## alpha-cristobalite SiO<sub>2</sub> (101) surface carrying 4.9 × 10¹⁴ single silanols/cm², band of the antisymmetric Ru-C stretch of CH bonded to two C and Ru (mixed with the skeletal bend at CH bonded to two C and Ru; one mode per cell) at the reacting site after the step O-H* + Ru(EtCp)(dmpd) → O-Ru(EtCp)* + Hdmpd (dmpd = 2,4-dimethylpentadienyl), cell area 1.6 nm²
rev-vdW-DF2 results
remark: the product may have lower forms
mean bond distance of the stretching bonds: 2.104 Å